1. (100) SiC6As2H18Cl4 surface [#14]: r2SCAN+rVV10 surface energy per unit area 0.11 J m⁻²
2. LaCuOS [#129]: r2SCAN ε∞ (r2SCAN) 6.65
3. Cu7Ag [#225], neon interstitial defect (Ne_i): r2SCAN binding energy of a single interstitial Ne atom -4.80 eV, volume change on inserting one Ne atom 22.2 Å3, ΔM_tot of the cell on adding one Ne atom 0.00 μB
4. HgZn3O4 [#31]: r2SCAN relative mass loss Δm/m0 for the first O2 release step 3.5 %
5. hexagonal YGaO3 [#185]: r2SCAN formation enthalpy -2.99 eV/atom
6. Mn8Al19 [Cm], no spin: r2SCAN formation enthalpy -0.06 eV/atom
7. Ti3Nb2Mo [P21/m]: r2SCAN lowest energy change on exchanging the positions of two dissimilar atoms -0.11 eV
8. CoB [#62], copper interstitial defect (Cu_i): r2SCAN (remark: with one B atom pushed out of its site, with the framework broken) binding energy of a single interstitial Cu atom -5.28 eV
9. MgCdTe2 [P-4m2], Bi on Te's site: r2SCAN+rVV10, against HSE06's band edges donor transition level below the conduction band minimum 1.94 eV, acceptor ionization energy 0.93 eV, deepest defect level measured from the nearest band edge 0.93 eV
10. (121) NbCoRu surface [#74]: r2SCAN surface energy per unit area 2.54 J m⁻²
11. TlTa2S4 [#44]: r2SCAN+rVV10 density 7.40 g/cc, formation energy with respect to competing phases -4 meV atom⁻¹, atomisation energy per atom 5.63 eV/atom, DOS at the Fermi level 0.31 per eV per atom
12. (100) Li2MgGeTe4 surface [#82]: r2SCAN surface energy per unit area 0.36 J m⁻²